{"compound": "Pb8Fe3F24", "space_group": "P-1", "method": "r²SCAN+U", "net spin moment with SOC [μB per formula unit]": 6.00}
{"compound": "Sc6RuBi2", "space_group": "P-62m", "method": "r2SCAN", "net spin moment with SOC [μB per formula unit]": 0.66}
{"compound": "Ca3Mn2SbO9", "space_group": "P-1", "method": "r²SCAN+U", "net spin moment with SOC [μB per formula unit]": 7.00}
{"compound": "Zr5Bi", "space_group": "Cmmm", "method": "r2SCAN", "net spin moment with SOC [μB per formula unit]": 0.52}
{"compound": "La3AgSn", "space_group": "C2/m", "method": "r2SCAN", "net spin moment with SOC [μB per formula unit]": 0.72}
{"compound": "AcPa3O8", "space_group": "R-3m", "method": "r2SCAN", "net spin moment with SOC [μB per formula unit]": 1.64}
{"compound": "ScZr2Au3", "space_group": "Cmmm", "method": "r2SCAN", "net spin moment with SOC [μB per formula unit]": 1.26}
{"compound": "La8Ir3Te4Se", "space_group": "R-3m", "method": "r²SCAN+rVV10", "net spin moment with SOC [μB per formula unit]": 0.89}
{"compound": "Na2Pu2O7", "space_group": "C2/m", "method": "r2SCAN", "net spin moment with SOC [μB per formula unit]": 3.78}
{"compound": "CeIr3", "space_group": "P63/mmc", "method": "r2SCAN", "net spin moment with SOC [μB per formula unit]": 0.08}
{"compound": "Rb2GaTe3O12", "space_group": "R-3m", "method": "r2SCAN", "net spin moment with SOC [μB per formula unit]": 1.00}
{"compound": "Ba4In3Sn", "space_group": "Pmm2", "method": "r2SCAN", "net spin moment with SOC [μB per formula unit]": 0.77}
{"compound": "La10Sn3Te3", "space_group": "P-62m", "method": "r2SCAN", "net spin moment with SOC [μB per formula unit]": 3.42}
{"compound": "Sc6Cu2Sn", "space_group": "Immm", "method": "r2SCAN", "net spin moment with SOC [μB per formula unit]": 0.29}
{"compound": "SrLa2Au", "space_group": "P4mm", "method": "r2SCAN", "net spin moment with SOC [μB per formula unit]": 1.40}
{"compound": "Ti3Te4", "space_group": "P63/m", "method": "r²SCAN+rVV10", "net spin moment with SOC [μB per formula unit]": 0.47}
{"compound": "Ca5Sn3O", "space_group": "I4/mcm", "method": "r2SCAN", "net spin moment with SOC [μB per formula unit]": 0.47}
{"compound": "Th2Au3Ga", "space_group": "Pmm2", "method": "r2SCAN", "net spin moment with SOC [μB per formula unit]": 0.43}
{"compound": "Sc4TaFe19P12", "space_group": "Pm", "method": "r2SCAN", "net spin moment with SOC [μB per formula unit]": 3.78}
{"compound": "La5MgSn3", "space_group": "P63/mcm", "method": "r2SCAN", "net spin moment with SOC [μB per formula unit]": 2.87}
{"compound": "Fe3TeO8", "space_group": "P2", "method": "r²SCAN+U", "net spin moment with SOC [μB per formula unit]": 4.00}
{"compound": "Eu5Cd2Sb5F", "space_group": "Cmcm", "method": "r²SCAN+rVV10", "net spin moment with SOC [μB per formula unit]": 34.59}
{"compound": "Nb3V3Sn2", "space_group": "Pmm2", "method": "r2SCAN", "net spin moment with SOC [μB per formula unit]": 0.08}
{"compound": "Ti3Ta", "space_group": "Pmm2", "method": "r2SCAN", "net spin moment with SOC [μB per formula unit]": 0.26}
{"compound": "W2(HPO4)3(PO4)", "space_group": "P1", "method": "r²SCAN+U", "net spin moment with SOC [μB per formula unit]": 2.92}
{"compound": "TlBa7(BO3)6", "space_group": "R-3", "method": "r2SCAN", "net spin moment with SOC [μB per formula unit]": 1.00}
{"compound": "Ba8AuZn2", "space_group": "C2/m", "method": "r2SCAN", "net spin moment with SOC [μB per formula unit]": 0.41}
{"compound": "Y8C4Bi", "space_group": "C2/m", "method": "r2SCAN", "net spin moment with SOC [μB per formula unit]": 3.50}
{"compound": "Ba2Hg3Pd7O14", "space_group": "C2/m", "method": "r2SCAN", "net spin moment with SOC [μB per formula unit]": 0.26}
{"compound": "HfZrN", "space_group": "P3m1", "method": "r2SCAN", "net spin moment with SOC [μB per formula unit]": 0.21}
{"compound": "Ca3WN3", "space_group": "P63/m", "method": "r2SCAN", "net spin moment with SOC [μB per formula unit]": 0.99}
{"compound": "Sc5Au4Sn", "space_group": "P4/mmm", "method": "r2SCAN", "net spin moment with SOC [μB per formula unit]": 0.29}